Calculated properties

DFT-r2SCAN gives K2PtTe2 (No. 71) a density of 5.38 g/cm^3, an energy above the convex hull of competing phases of -45 meV atom⁻¹ and a cohesive energy (E_coh) of 3.35 eV/atom.

r2SCAN+rVV10 predicts that ZnAl4As4Se (No. 160) has a density of 4.04 g/cm^3, an energy above the convex hull of competing phases of 3 meV atom⁻¹ and a cohesive energy (E_coh) of 3.81 eV/atom.

r2SCAN+rVV10 gives SbAsS3 (Pnma) a density of 4.17 g/cm^3, an energy above the convex hull of competing phases of 34 meV atom⁻¹ and a cohesive energy (E_coh) of 3.23 eV/atom. As measured, SbAsS3 (getchellite, P21/c) has a density of 4.02 g/cm³ (from X-ray cell).

DFT-r2SCAN gives Hf3MnFe8 (No. 160) a density of 10.24 g/cm^3, an energy above the convex hull of competing phases of -14 meV atom⁻¹, a cohesive energy (E_coh) of 5.18 eV/atom and a D(E_F) of 0.37 per eV per atom.

r2SCAN+rVV10 gives chalcopyrite copper indium telluride a density of 6.03 g/cm^3, an energy above the convex hull of competing phases of -29 meV atom⁻¹ and a cohesive energy (E_coh) of 3.26 eV/atom. In the lab, it shows a density of 6.02 g/cm³ (298 K) and a cohesive energy of 2.78 eV per atom (heat of atomization).

DFT-r2SCAN predicts that AgCd2AlTe4 (No. 121) has a density of 5.48 g/cm^3, an energy above the convex hull of competing phases of 1 meV atom⁻¹ and a cohesive energy (E_coh) of 2.71 eV/atom.

DFT-r2SCAN gives Y4Zr3O12 (No. 1) (no spin) a density of 5.46 g/cm^3 and a cohesive energy (E_coh) of 7.40 eV/atom.

DFT-r2SCAN gives FeCo4Ga (No. 156) a density of 8.73 g/cm^3, an energy above the convex hull of competing phases of 33 meV atom⁻¹, a cohesive energy (E_coh) of 4.54 eV/atom and a D(E_F) of 0.69 per eV per atom.

DFT-r2SCAN predicts that Hf2N (dihafnium nitride) (No. 136) has a density of 13.37 g/cm^3, an energy above the convex hull of competing phases of 13 meV atom⁻¹, a cohesive energy (E_coh) of 7.19 eV/atom and a D(E_F) of 0.40 per eV per atom.

DFT-r2SCAN predicts that Li2SrSiO4 (lithium strontium orthosilicate) (No. 121) has a density of 3.62 g/cm^3 and a cohesive energy (E_coh) of 5.51 eV/atom.

DFT-r2SCAN predicts that Mo3Mn3B4 (No. 38) has a density of 8.02 g/cm^3, an energy above the convex hull of competing phases of 25 meV atom⁻¹, a cohesive energy (E_coh) of 5.58 eV/atom and a D(E_F) of 0.31 per eV per atom.

DFT-r2SCAN predicts that Na2La(CO3)(PO4) (P21/m) has a density of 3.25 g/cm^3, an energy above the convex hull of competing phases of 57 meV atom⁻¹ and a cohesive energy (E_coh) of 5.61 eV/atom.

r2SCAN+rVV10 predicts that Al2AsP (No. 122) has a density of 3.08 g/cm^3, an energy above the convex hull of competing phases of 3 meV atom⁻¹ and a cohesive energy (E_coh) of 4.19 eV/atom.

DFT-r2SCAN gives pyrite-type ZnSe2 (Pa-3) a density of 5.91 g/cm^3, an energy above the convex hull of competing phases of 135 meV atom⁻¹ and a cohesive energy (E_coh) of 2.61 eV/atom.

r2SCAN+rVV10 predicts that ZnGa2GeN4 (I-42m) has a density of 6.14 g/cm^3, an energy above the convex hull of competing phases of 5 meV atom⁻¹ and a cohesive energy (E_coh) of 4.42 eV/atom.

DFT-r2SCAN gives Y2Co3P4 (No. 115) a density of 5.94 g/cm^3, an energy above the convex hull of competing phases of 53 meV atom⁻¹, a cohesive energy (E_coh) of 5.04 eV/atom and a D(E_F) of 0.37 per eV per atom.

DFT-r2SCAN predicts that CeNd2Os2 (No. 71) has a density of 11.17 g/cm^3, an energy above the convex hull of competing phases of -3 meV atom⁻¹ and a D(E_F) of 0.85 per eV per atom.

r2SCAN+rVV10 predicts that Ho2PdO4 (No. 64) has a density of 9.25 g/cm^3 and an energy above the convex hull of competing phases of 8 meV atom⁻¹.

r2SCAN+rVV10 predicts that CuGaSnS4 (I-4) has a density of 4.19 g/cm^3, an energy above the convex hull of competing phases of 39 meV atom⁻¹ and a cohesive energy (E_coh) of 3.87 eV/atom.

DFT-r2SCAN predicts that ZrIrSb (F-43m) has a density of 10.61 g/cm^3, an energy above the convex hull of competing phases of -350 meV atom⁻¹ and a cohesive energy (E_coh) of 6.23 eV/atom.

r2SCAN+rVV10 predicts that SrBrCl (Pnma) has a density of 3.85 g/cm^3, an energy above the convex hull of competing phases of 69 meV atom⁻¹ and a cohesive energy (E_coh) of 4.22 eV/atom.

rev-vdW-DF2 gives GeTe2 (Ibam) a density of 5.52 g/cm^3, an energy above the convex hull of competing phases of 129 meV atom⁻¹ and a D(E_F) of 0.35 per eV per atom.

DFT-r2SCAN gives monoclinic potassium hexafluoroyttrate a density of 2.88 g/cm^3, an energy above the convex hull of competing phases of 22 meV atom⁻¹ and a cohesive energy (E_coh) of 4.77 eV/atom.

DFT-r2SCAN gives TaIr2Zn (I4/mmm) a density of 17.67 g/cm^3, an energy above the convex hull of competing phases of -59 meV atom⁻¹, a cohesive energy (E_coh) of 6.56 eV/atom and a D(E_F) of 0.25 per eV per atom.

DFT-r2SCAN predicts that KIrO3 (Pm-3m) has a density of 7.78 g/cm^3, an energy above the convex hull of competing phases of 172 meV atom⁻¹, a cohesive energy (E_coh) of 4.35 eV/atom and a D(E_F) of 0.38 per eV per atom. Experimentally, KIrO3 (KSbO3 type, Pn-3) has a density of 6.5 g/cm³.

r2SCAN+rVV10 predicts that RbLiPbO3 (No. 11) has a density of 6.14 g/cm^3, an energy above the convex hull of competing phases of -1 meV atom⁻¹ and a cohesive energy (E_coh) of 3.84 eV/atom.

DFT-r2SCAN predicts that fergusonite erbium tantalate (No. 15) has a density of 9.54 g/cm^3 and an energy above the convex hull of competing phases of -66 meV atom⁻¹.

r2SCAN+U gives Al2VO5 (No. 15) a density of 4.18 g/cm^3 and an energy above the convex hull of competing phases of 35 meV atom⁻¹.

r2SCAN+U+rVV10 predicts that LiVHP3O10 (No. 29) has a density of 2.55 g/cm^3 and an energy above the convex hull of competing phases of 56 meV atom⁻¹.

DFT-r2SCAN gives Ca3Pd4P4 (No. 71) a density of 5.82 g/cm^3, an energy above the convex hull of competing phases of 75 meV atom⁻¹, a cohesive energy (E_coh) of 4.27 eV/atom and a D(E_F) of 0.44 per eV per atom.

DFT-r2SCAN gives Ti6N5 (C2/m) a density of 5.23 g/cm^3, an energy above the convex hull of competing phases of -31 meV atom⁻¹, a cohesive energy (E_coh) of 6.59 eV/atom and a D(E_F) of 0.45 per eV per atom.

DFT-r2SCAN gives Tb2Cr2C3 (No. 12) a density of 8.01 g/cm^3, an energy above the convex hull of competing phases of -11 meV atom⁻¹ and a D(E_F) of 0.43 per eV per atom.